First-principles data

compound  theory  result
Pd/Ru/Ir(111) surface (one Pd layer) with adsorbed oxygen  r2SCAN (our DFT code, four layers)  O adsorption energy at 1/4 ML -0.98 eV; O adsorption energy from 1/4 to 1/2 ML -0.33 eV
oxygen on a monolayer of Cu on Cu on Co(0001) at +5% strain  the mean of r2SCAN and BEEF-vdW  O adsorption energy at 1/4 ML -1.75 eV; O adsorption energy from 1/4 to 1/2 ML -0.43 eV; O adsorption energy from 1/2 to 1 ML 1.03 eV; energy of swapping the top two layers under oxygen 0.00 eV/atom
O* on strained Pd(111) (ε = +10%)  HSE06 (our DFT code, free layers: 2, k points: 12, layers: 4)  O adsorption energy at 1/4 ML -0.95 eV; change in work function at 1/4 ML 0.76 eV
oxygen on a monolayer of Zn on Os(0001)  the mean of r2SCAN and BEEF-vdW  O adsorption energy at 1/4 ML -1.93 eV; O adsorption energy from 1/4 to 1/2 ML -1.47 eV; O adsorption energy from 1/2 to 1 ML 0.48 eV; change in work function at 1/4 ML 0.70 eV; upright O vibration at 1/4 ML 402 cm⁻¹; energy of swapping the top two layers under oxygen 0.84 eV/atom
chemisorbed O on 1 ML Pd/Ir(111)  r2SCAN (our DFT code, free layers: 2, k points: 12, layers: 4)  O adsorption energy at 1/4 ML -1.18 eV; change in work function at 1/4 ML 0.82 eV
Rh/Os/Pt(111) surface (one Rh layer) with adsorbed oxygen  RPA (VASP, free layers: 2, k points: 12, layers: 4)  O adsorption energy at 1/4 ML -1.84 eV; O adsorption energy from 1/4 to 1/2 ML -1.40 eV
atomic oxygen on an Os monolayer on Ru/Os(0001) at a strain of +1%  the mean of r2SCAN and BEEF-vdW  O adsorption energy at 1/4 ML -2.72 eV; O adsorption energy from 1/4 to 1/2 ML -2.19 eV; O adsorption energy from 1/2 to 1 ML -1.59 eV; change in work function at 1/4 ML -0.02 eV; upright O vibration at 1/4 ML 486 cm⁻¹; energy of swapping the top two layers under oxygen -0.14 eV/atom
oxygen on a monolayer of Fe on Co on Fe(110)  the mean of r2SCAN and BEEF-vdW  O adsorption energy at 1/4 ML -3.31 eV; upright O vibration at 1/4 ML 460 cm⁻¹; energy of swapping the top two layers under oxygen 0.24 eV/atom
O_ads on Re(0001) covered with one monolayer of Ru (strain = +1.5%)  the mean of r2SCAN and BEEF-vdW  O adsorption energy at 1/4 ML -3.01 eV; O adsorption energy from 1/4 to 1/2 ML -2.30 eV; O adsorption energy from 1/2 to 1 ML -1.84 eV; change in work function at 1/4 ML 0.52 eV; upright O vibration at 1/4 ML 459 cm⁻¹; energy of swapping the top two layers under oxygen -0.084 eV/atom
oxygen on a monolayer of Cu on Ru(0001)  r2SCAN (our DFT code, free layers: 2, k points: 12, layers: 4)  O adsorption energy at 1/4 ML -2.17 eV; O adsorption energy from 1/4 to 1/2 ML -1.06 eV
O_ads on Ir(111) covered with one monolayer of Tc (strain = +4%)  the mean of r2SCAN and BEEF-vdW  O adsorption energy at 1/4 ML -3.99 eV; O adsorption energy from 1/4 to 1/2 ML -3.63 eV; O adsorption energy from 1/2 to 1 ML -3.16 eV; change in work function at 1/4 ML 0.01 eV; upright O vibration at 1/4 ML 465 cm⁻¹; energy of swapping the top two layers under oxygen 0.38 eV/atom
O* on strained Re(0001) (ε = -1%)  r2SCAN (VASP, free layers: 2, k points: 12, layers: 4, spin orbit: False)  O adsorption energy at 1/4 ML -3.71 eV; upright O vibration at 1/4 ML 573 cm⁻¹
chemisorbed O on 1 ML Mo/Pd(111)  r2SCAN (our DFT code, free layers: 2, k points: 12, layers: 4)  O adsorption energy at 1/4 ML -4.20 eV
O* on strained Rh(111) (ε = +3%)  the mean of r2SCAN and BEEF-vdW  O adsorption energy at 1/4 ML -2.06 eV; O adsorption energy from 1/4 to 1/2 ML -1.66 eV; O adsorption energy from 1/2 to 1 ML -1.13 eV; change in work function at 1/4 ML 0.41 eV; upright O vibration at 1/4 ML 409 cm⁻¹; energy of swapping the top two layers under oxygen 0.00 eV/atom
O_ads on Pt(111) covered with one monolayer of Rh (strain = -1.3%)  BEEF-vdW (VASP, free layers: 2, k points: 12, layers: 4)  O adsorption energy at 1/4 ML -2.29 eV; change in work function at 1/4 ML 0.45 eV
O_ads on Ir(111) covered with one monolayer of Cu (strain = -2%)  r2SCAN (VASP, four layers)  O adsorption energy at 1/4 ML -2.08 eV